Formula & Symmetry & System & Method & Mean atomic volume [Å^3/atom] \\
\hline
trigonal ordered ZnS0.5Se0.5 & P3m1 & ordered, space group P3m1, 12% unlike pairs & Stillinger-Weber (force field) & 21.3 \\